We ran LAK on r2SCAN geometries on an O atom (bonded to 1 In and 2 Ga at 1.81 to 2.15 Å) in a-InGaZnO4 (cooling rate 270 K/ps) (quenched structure 6, no defects) (remark: such values missed their lab check; a learned potential made the glass) and found that its quadrupole coupling C_Q of ¹⁷O is -4.19 MHz.